MACE-MPA-0 (machine-learned potential) run on ScInO3 (Pmn21) finished: E_f = -2.51 eV per atom
MS-PBEl run on calcium titanium oxide (CaTiO₃) (R3̄) finished: E_f = -3.11 eV per atom [measured: CaTiO3 (Pnma): formation enthalpy -1660.6 kJ/mol (298 K)]
DFT-LDA run on Ge₃SeTe₂ (P3m1) finished: E_f = -0.12 eV per atom
DFT-LDA run on Cd₅OSe₄ (I4̄m2) finished: E_f = -0.60 eV per atom
hybrid DFT (HSE06) run on Ir7Al (Fm-3m) (remark: doubtful: it includes the strain energy of another functional's geometry) finished: E_f = -0.27 eV per atom
DFT (PBEsol) run on C₅Si₄Ti (P3m1) finished: E_f = -0.19 eV per atom
DFT (r2SCAN) run on RbLiHgTe2 (Cmme) finished: E_f = -0.87 eV per atom
SevenNet-0 (machine-learned potential) run on NiIn2 (P4/mmm) finished: E_f = -0.15 eV per atom
DFT-LDA run on ordered AlP₀.₈As₀.₂ (I4̄) finished: E_f = -0.58 eV per atom
TPSS run on NiRhAl3 (Cmcm) (remark: doubtful: it includes the strain energy of another functional's geometry) finished: E_f = -0.67 eV per atom
DFT-LDA run on lanthanum iron manganese silicide (LaFeMnSi₂) (I4̄m2) (remark: doubtful: it includes the strain energy of another functional's geometry) finished: E_f = -0.49 eV per atom
PET-MAD-S 1.6 (machine-learned potential) run on Br₆CsLi₂Sb (R3̄) finished: E_f = -1.51 eV per atom
DFT (PBEsol) run on intermetallic LaPt₂Al₃ (P6/mmm) finished: E_f = -0.97 eV per atom
AM05 run on ordered Mg₀.₇₅Cd₀.₂₅Ge₂ (R3̄m) finished: E_f = 0.02 eV per atom
DFT (PBEsol) run on AuAs (I4/mmm) finished: E_f = 0.10 eV per atom
r2SCAN+SOC run on calcium zirconium titanium nitride (Ca₂ZrTiN₄) (P4mm) finished: E_f = -1.59 eV per atom
hybrid DFT (HSE06) run on CsGeIO₆ (P312) finished: E_f = -1.04 eV per atom
AM05 run on AgLa2 (P4/mmm) finished: E_f = -0.14 eV per atom
MS1 run on intermetallic AgCu₂ (Immm) finished: E_f = 0.09 eV per atom
r2SCAN+D3(BJ)-ATM run on scandium vanadium oxide (ScVO₄) (P2/c) finished: E_f = -3.11 eV per atom
LAK run on Mg4Te2SSe (Pmm2) finished: E_f = -1.22 eV per atom
TPSS run on intermetallic Ti₄AgZn (P4/mmm) (remark: doubtful: it includes the strain energy of another functional's geometry) finished: E_f = -0.11 eV per atom
SG4 run on RbLi2ScAs2 (P-3m1) finished: E_f = -0.77 eV per atom
hybrid DFT (HSE06) run on scandium nickel phosphide (ScNi₂P₂) (P3̄m1) (remark: doubtful: it includes the strain energy of another functional's geometry) finished: E_f = -0.93 eV per atom